Simulation summary

compound  system  theory  remark  result
amorphous InGaO_x (In/Ga = 1/5)  Ga atom (neighbours O at 1.86, 1.89, 1.92 and 2.04 Å; H at 1.82 Å; nearest metal Ga at 3.05 Å; 1.82 Å from the defect) at an O vacancy holding one H (charge -1; as H on metal; the missing O was bonded to 3 Ga; nearest metals Ga at 1.9 Å, Ga at 2.1 Å, Ga at 2.2 Å, Ga at 3.2 Å and Ga at 3.3 Å)  r2SCAN  not checked against measurements; a learned potential made the glass; metals trap two of the electrons, and in HSE06 such forms are almost never as stable as charge +1; without the cell's charged background, about 0.2 eV higher per unit of positive charge; with the core hole its sign may differ  Ga 1s XPS binding energy shift (initial-state approximation) referenced to the mean of all Ga sites in the defect-free film -0.10 eV; change in the atom's initial-state Ga 1s binding energy on introducing the defect 0.28 eV
gaseous WHF2  name: difluorohydridotungsten  G0W0@ωB97X-D3(BJ)//ωB97X-D3(BJ)  not checked against measurements; a ground state's spin is unsure  binding energy of the occupied level numbered 1 from the HOMO, degenerate sets counted once 8.5 eV; binding energy of the occupied level numbered 2 from the HOMO, degenerate sets counted once 9.4 eV; binding energy of the occupied level numbered 3 from the HOMO, degenerate sets counted once 9.7 eV; binding energy of the occupied level numbered 4 from the HOMO, degenerate sets counted once 12.4 eV; binding energy of the occupied level numbered 5 from the HOMO, degenerate sets counted once 12.7 eV; binding energy of the occupied level numbered 6 from the HOMO, degenerate sets counted once 15.1 eV
β-Si3N4(0001) with surface densities of 6.0 nm⁻² for NH2 and 6.0 nm⁻² for NH  band of the torsion of NH2 bonded to Si (mixed with the wag of NH2 bonded to Si; bend of NH bonded to two Si; one mode per cell) at the reacting site after the step N-HfCl(NH2)2* + NH3 → N-Hf(NH2)3* + HCl (earlier: HfCl4 binds at N-H and loses Cl as HCl, then NH3 replaces the grafted group's Cl with NH2, releasing HCl (twice)), cell area 1.5 nm²  rev-vdW-DF2  not checked against measurements; the product may have lower forms; less sure, as it couples to atoms that were held  IR intensity per cell with the field normal to the surface 0.1 km/mol
amorphous mixed oxide of indium, gallium and zinc in the atomic proportions 1:2:1  O atom (bonded to 1 In, 2 Ga and 1 Zn; 3.36 Å from the defect) at an O vacancy holding one H (charge -1; as H on metal; the missing O was bonded to 1 In and 2 Zn; nearest metals Zn at 1.7 Å, Zn at 1.9 Å, In at 2.3 Å, Ga at 3.3 Å and Ga at 3.7 Å)  r2SCAN  such values missed their lab check; a learned potential made the glass; metals trap two of the electrons, and in HSE06 such forms are almost never as stable as charge +1  ¹⁷O quadrupole coupling constant (C_Q) 2.27 MHz; quadrupole asymmetry parameter η 0.42
Mg at the coincidence interface of Cu(111) with Al-terminated wurtzite AlN(0001)  one solute atom per 0.72 nm², matched at 13:9 surface cells, rotated by 13.9°, AlN strained by -2.2% and -2.2%  r2SCAN  not checked against measurements; an idealized interface, with no sites tried inside the AlN; the conductor would break within itself first; includes a transfer of charge that parted faces wouldn't have  E_seg^FS, solute from a bulk substitutional site in Cu to the AlN fracture surface (negative = binding) 0.09 eV
adsorbed Ta monomer at a type-B step (triangular microfacet) on Al(111)  -  PBEsol  the same calculation in r2SCAN+rVV10 missed its lab check on barriers; the adatom is metastable, as it's lower once it enters or rearranges the surface; it may sink or react before it hops; the adatom is partly embedded, or the surface buckles under it  barrier to adatom hopping along the ascending step edge, on the lower terrace side 0.307 eV
amorphous mixed oxide of indium, gallium and zinc in the atomic proportions 5:1:6  O atom (bonded to 2 In and 2 Zn at 1.97 to 2.31 Å), melt-quench model no. 5, without defects  r2SCAN  such values missed their lab check; a learned potential made the glass  ¹⁷O quadrupole coupling constant (C_Q) -2.50 MHz; quadrupole asymmetry parameter η 0.45
Ir(111) slab with a p(2×2) array of O adatoms in threefold fcc positions (¼ monolayer)  N atom (in C3CoNO4; bonded to O and Co, and to Ir of the surface) of reacted Co(CO)3(NO) (split into C2CoNO3 (on Ir) and CO (on Ir and O)), at a coverage of 0.98/nm²  r2SCAN ΔSCF on r2SCAN+rVV10 geometries  not checked against measurements; other products may be lower  N 1s CLS with the bare substrate's work function added, vs. gaseous Co(CO)3(NO) (N site bonded to O and Co) -2.78 eV; initial-state part of the N 1s shift (relative to N bonded to O and Co in gaseous Co(CO)3(NO), after adding the adsorbate-free surface's work function) 0.24 eV; final-state (screening) part of the N 1s shift (relative to N bonded to O and Co in gaseous Co(CO)3(NO), after adding the adsorbate-free surface's work function) -3.02 eV
surface-hydroxylated m-ZrO2(001) (7.5 OH_br/nm²)  surface O atom (bonded to 2 Zr, and to Hf of the adsorbate; 0.1 Å below the adsorbate-free surface's top heavy atom; one of 2 alike) beside the adsorbed product of the step O-H* + O-Hf(NEtMe)3* → (O)2Hf(NEtMe)2* + HNEtMe (earlier: Hf(NEtMe)4 binds at O-H and loses NEtMe as HNEtMe), at a coverage of 0.93/nm²  PBEsol ΔSCF on r2SCAN+rVV10 geometries  its lab check passed, but had no case like this; the product may have lower forms  O 1s binding energy (referenced to the vacuum level of the adsorbate-free surface, calibrated to one measured line) 534.96 eV; XPS chemical shift of O 1s from the substrate component -0.18 eV
La2Si2O7 in non-crystalline form  reaction La-O + H2 → La-H + H-O of one molecule with one La-O bond, one representative site: d(La–O) = 2.64 Å, attacked La neighbors 8 O, leaving O neighbors 1 Si + 3 La, ∠La–O–X = 94°, 98°, 113° from this bond  PBE0-D3(BJ) on r2SCAN+rVV10 geometries  the same calculation in r2SCAN+rVV10 missed its lab check on reaction energies; a learned potential made the glass; other bonds change too; the search is unsure in glasses with a metal; the attacked bond doesn't fully break  ΔE_rxn (vs. free molecule + empty glass, negative = favourable) 1.28 eV
Ca-W co-doped m-HfO2 (P21/c), 3.12 cat% Ca and 3.12 cat% W  fully relaxed, single Hf30CaWO64 SQS  r2SCAN+rVV10  not checked against measurements  ε∞ (mean) 4.64
aqueous [Zr(C2O4)2(OH)(H2O)3]⁻  dodecahedral, singlet, ligand bound by 4 carboxyl O; ligand, in any protonation state: oxalate  ωB97M-V/SMD//B3LYP-D4 with no outer waters  -  lowest Zr–O(carboxyl) Wiberg bond index 0.42; highest Zr–O(carboxyl) Wiberg bond order 0.48; Zr-OH bond order (Wiberg) 0.85; min. Zr–O(aqua) Wiberg bond order (WBO) 0.27; maximum zirconium–water bond order (Wiberg) 0.32
Hf(NEtMe)4 adsorbed on bare rutile SnO2(110)  molecular adsorption, coverage 0.58 nm⁻²  rev-vdW-DF2//r2SCAN+rVV10  not checked against measurements; partly dissociated, with a bond stretched by over 18%; depends on the slab's thickness; at best metastable, as a reacted form is lower in r2SCAN+rVV10  adsorption energy, negative when adsorption is favourable -3.29 eV
w-AlN  Y_Al-Sc_Al, charge -1, spin 1/2, about C1 symmetry, nucleus: Y with 5 N at 2.15 to 3.00 Å, part of the defect, 3.05 Å from the atom with the most spin  r2SCAN on HSE06 geometries  -  N↑ − N↓ in the atom's Voronoi cell 0.209 electrons
amorphous GaZnO_x (Ga/Zn = 2/1)  O atom (neighbours Ga at 1.86 Å (which has 5 O), Ga at 1.87 Å (4 O), Zn at 1.94 Å (3 O); 2.48 Å from the defect) at an O vacancy with one H 2.8 Å away (charge -1; as H on metal; the missing O was bonded to 2 Ga and 1 Zn; the metals nearest to the vacant site are Ga at 1.5 Å, Ga at 1.5 Å, Zn at 2.6 Å, Ga at 3.5 Å and Zn at 3.5 Å)  HSE06 ΔSCF on r2SCAN geometries  not checked against measurements; a learned potential made the glass; metals trap two of the electrons; without the cell's charged background, about 0.2 eV higher per unit of positive charge  O 1s BE shift vs. mean O BE of the defect-free film -0.84 eV
bare W(110) facet  reaction Cu(acac)2 → Cu(acac)* + acac* (dissociative adsorption), 1.13 nm² surface cell  rev-vdW-DF2//r2SCAN+rVV10  r2SCAN+rVV10 missed its lab check on barriers; a higher saddle may lie on the way; a lower path may exist; crowded by its periodic images; the saddle covers only a later part of the step  surface reaction barrier from the adsorbed reactant, E_act 0.38 eV; transition-state energy relative to the separated reactants -5.06 eV; overall barrier height, largest energy difference between any state and a later, higher one 0.38 eV